Calculated properties

We ran DFT (r2SCAN) on a pair of Cu atoms, each substituting for Ru, in cubic AlRu [Pm-3m, cubic] (CsCl type structure, 108-site supercell) and found that its Cu-Cu distance (in the most stable configuration found) is 3.08 Å.